DFT results

With HSE06, we obtain for an N vacancy near the interface of a SiO2 layer on the polar faces of Al0.25Ga0.75N (depth 5.8 Å in Al0.25Ga0.75N, interface 2 = N-polar (000-1) Al0.25Ga0.75N meeting SiO2, 2 Al + 2 Ga nearest neighbours) (remark: one site in one model; a metastable level; includes a wider rearrangement of the stack; not converged with the cell's size; an unsure charge correction; this method missed its lab check) a transition level above valence band of Al0.25Ga0.75N (+3/+2) of 0.91 eV, a transition level below conduction band of Al0.25Ga0.75N (+3/+2) of 2.81 eV, a transition level above valence band of amorphous SiO2 (+3/+2) of 1.87 eV and a transition level below conduction band of amorphous SiO2 (+3/+2) of 5.60 eV.
With HISS, we obtain for Ga on Al's site near the interface of Al2O3 on Al0.25Ga0.75N(0001) (1.2 Å into the amorphous Al2O3 from interface 2, the N face, (000-1), of Al0.25Ga0.75N against Al2O3, at a site bonded to 1 N + 4 O) (remark: one site in one model; the same calculation in HSE06 missed its lab check) a transition level above valence band of Al0.25Ga0.75N (+1/0) of 0.81 eV.
With HSE06, we obtain for a Si dangling bond with three N back-bonds plus an added O atom near the interface between Si3N4 and the polar faces of Al0.25Ga0.75N (1.0 Å inside the a-Si3N4 layer, measured from interface 2 with the N-face (000-1) of Al0.25Ga0.75N) (remark: one site in one model; a lower structure may be missing; the passivant also bonds to other atoms; its rebonding leaves an atom further out short of a bond; this method missed its lab check) a transition level above valence band of Al0.25Ga0.75N (+1/-1) of 2.08 eV.